First-principles data

BaLaTaVO₆ [No. 1] | HSE06 | theoretical band gap: 1.99 eV
Zr2Os3Zn [P63/mmc] | r2SCAN | theoretical band gap: 0.00 eV
Ta3C [C2/m], no spin | r2SCAN | theoretical band gap: 0.00 eV
SnV₂O₅ [No. 9] | r²SCAN+U+rVV10 | theoretical band gap: 1.41 eV
Li₃As [No. 194] | G0W0 with spin-orbit coupling | theoretical band gap: 1.67 eV
MgZnS₂ [No. 122] | r2SCAN | theoretical band gap: 3.39 eV
La₄YTi₄N₁₀ [No. 139] | HSE06 | theoretical band gap: 0.00 eV
K2Mg2Al2(OH)F11 [P212121] | HSE06 | theoretical band gap: 7.57 eV
Al₂BN₃ [No. 160] | r2SCAN | theoretical band gap: 4.88 eV
SnWO5 [P21/c] | r²SCAN+rVV10 | theoretical band gap: 3.24 eV
Al4O5 [P-3] | r2SCAN | theoretical band gap: 0.00 eV
Ta2S5 [Pm] | r²SCAN+rVV10 | theoretical band gap: 0.00 eV
Mg₂SiO₄ [No. 62] | HSE06 | theoretical band gap: 6.01 eV; vs experimental value: band gap = 8.7 eV (forsterite, 300 K, normal-incidence specular reflectance)
BaTa₂Se₄ [No. 25] | HSE06 with spin-orbit coupling | theoretical band gap: 0.75 eV
Be₁₉SiO₂N₁₀ [No. 194] | HSE06 | theoretical band gap: 1.88 eV
Sr₃HfO₅ [No. 2] | r2SCAN | theoretical band gap: 3.91 eV